clean W(110), surface W atom (bonded to 10 W, and to 2 C of the adsorbate; 0.2 Å above the adsorbate-free surface's top heavy atom) beside intact adsorbed HfCp(NMe2)3, surface coverage 0.88 nm⁻²; PBEsol ΔSCF on r²SCAN+rVV10 geometries (remark: its lab check passed, but had no case like this; partly dissociated, with a bond stretched by over 18%); BE(W 4f7/2) relative to the Fermi edge with single-line experimental calibration 31.50 eV; W 4f7/2 binding energy shift relative to the substrate peak 0.11 eV